Calculated properties

r²SCAN predicts that Ga_Si–Ge_Si in low quartz (silicon(IV) oxide) (in the q = -1 charge state) (remark: such values missed their lab check) has an initial-state Si 2p core-level binding energy shift relative to the pristine crystal for an atom 4.1 Å from the defect center of -1.28 eV, an initial-state O 1s core-level binding energy shift relative to the pristine crystal for an atom 4.4 Å from the defect center of -0.85 eV and an initial-state Si 2p core-level binding energy shift relative to the pristine crystal for an atom 4.5 Å from the defect center of -0.70 eV.